{"formula": "transition state of the gas-phase ligand exchange Ni(CH2CHCH2)Cp + SiF4 → NiCpF + SiF3CH2CHCH2", "case": "singlet path, step 1 of 2", "xc": "ωB97X-D3(BJ)", "remark": "spin-contaminated", "imaginary frequency magnitude [cm^-1]": 141, "length of the additional Ni-Si bond between the two reactants [Å]": 2.70, "Mayer bond order for the additional inter-reactant Ni-Si bond": 0.16, "Hirshfeld partial charge summed over the first reactant's atoms [e]": 0.42, "first-reactant net spin population, absolute value": 0.01}
{"formula": "transition state for the gas-phase protolysis reaction Mo(CH₂CHCH₂)₄ + HI → Mo(CH₂CHCH₂)₃I + CH₃CHCH₂", "case": "singlet path, step 2 of 2", "xc": "ωB97X-D3(BJ)", "imaginary frequency magnitude [cm^-1]": 68, "length of the shorter additional bond between the reactants (H-I) [Å]": 2.63, "Mayer bond order of the shorter additional H-I bond between the two reactants": 0.14, "length of the longer additional bond between the reactants (H-I) [Å]": 2.69, "H-I Mayer bond index for the longer of the additional bonds between the reactant fragments": 0.13, "Hirshfeld partial charge summed over the first reactant's atoms [e]": 0.58}
{"formula": "transition state of the gas-phase protolysis NbH3Cp2 + HCOOH → NbH3(HCOO)Cp + CpH", "case": "singlet path", "xc": "ωB97X-D3(BJ)", "imaginary frequency magnitude [cm^-1]": 1089, "Hirshfeld partial charge summed over the first reactant's atoms [e]": 0.10}
{"formula": "transition state for the gas-phase protolysis reaction TiFI₃ + HF → TiF₂I₂ + HI", "case": "singlet path", "xc": "ωB97X-D3(BJ)", "imaginary frequency magnitude [cm^-1]": 797, "Hirshfeld partial charge summed over the first reactant's atoms [e]": 0.05}
{"formula": "transition state of the gas-phase ligand exchange Rh(acac)(cod) + AlI3 → Rh(cod)I + Al(acac)I2", "case": "singlet path, step 1 of 2; acac: acetylacetonate, cod: 1,5-cyclooctadiene", "xc": "ωB97X-D3(BJ)", "imaginary frequency magnitude [cm^-1]": 108, "length of the additional C-Al bond between the two reactants [Å]": 2.27, "Mayer bond order for the additional inter-reactant C-Al bond": 0.47, "Hirshfeld partial charge summed over the first reactant's atoms [e]": 0.29}